Simulation summary

- Na3MnCAsO7 [P21/m]: GGA-PBEsol theoretical density 3.282 g/cm^3, average nearest-neighbor distance 1.756 Å, a 5.170 Å, b 6.912 Å, unit cell dimension c 9.143 Å, cell angle beta (conventional cell) 90.38 °
- rock-salt AgCl [Fm-3m]: WC computed lowest direct band-gap energy E_dir 2.831 eV; vs measured: smallest direct gap 5.15 eV
- ordered EuPtAl2.5Ga0.5 [Amm2]: MACE-MPA-0 (machine-learned potential) Voigt–Reuss–Hill shear modulus 37.70 GPa, Young's modulus (Voigt–Reuss–Hill average) 97.21 GPa, maximum zone-centre phonon frequency ω_max of the modelled cell 324.8 cm-1, enthalpy of mixing ΔH_mix from the I4mm end members EuPtGa3 and EuPtAl3 -26.47 meV atom⁻¹
- ScAl3O6 [R3], Cd_Sc defect, substitution level 1/4: GGA-PBEsol total magnetization of the cell 0.999 Bohr magnetons, maximum local spin moment 0.108 Bohr magnetons
- SrCa3 [Pm-3m]: LDA average volume per atom 39.7 Å³ per atom
- ordered Hf0.8Zr0.2N [Immm]: rSCAN average DOS within approximately ±0.4 eV of the Fermi level 0.288 states/eV per atom
- GdLaPd2Sb4 [P4mm]: GGA-PBE a 4.506 Å, unit cell dimension c 9.858 Å, theoretical density 8.265 g/cm^3, average nearest-neighbor distance 2.980 Å, mean nearest-neighbour (NN) distance of gadolinium for a coordination number of 12 3.283 Å
- YP(001) surface [Fm-3m], film thickness 14.0 Å: r²SCAN γ_surf 0.81 J m⁻²
- Mo2N(10-11) surface [R-3m], film thickness 4.9 Å: LDA E_vac − EF 4.45 eV; vs measured: Mo2N (phase not stated): work function 5.33 eV
- LaGe2TaO8 [I-4m2]: r2SCAN+D3(BJ)-ATM formation energy from the elements -2.51 eV per atom
- chalcopyrite CuInSe2(110) surface [I-42d], film thickness 10.2 Å: HSE03 computed E_gap 1.27 eV; vs measured: bulk CuInSe2 (chalcopyrite, I-42d): band gap 1.04 eV
- SrCdZnAs2 [P3m1]: GGA-PBEsol formation energy from the elements -0.61 eV per atom
- Li3In(110) surface [Fm-3m], film thickness 4.7 Å: GGA-PBE average nearest-neighbor distance 2.869 Å, film thickness (nucleus to nucleus) 3.148 Å, smallest interatomic separation 2.861 Å
- Y3Si2I [P-3m1], H_i[0] defect, 24-atom host supercell, chemical potentials taken from the elemental phases: GGA-PBEsol formation energy -0.36 eV
- Sc3Al [P63/mmc], Y_Sc defect, doped with 8.33% yttrium: r²SCAN a 6.371 Å, unit cell dimension c 5.063 Å, mean dopant-site bond length (CN = 12) 3.189 Å, relative change in volume per atom 2.146 %
- 2H-GaS, nanosheet, 2-layer slab: LDA IP 6.00 eV; vs measured: GaS (P63/mmc): ionisation energy 6.5 eV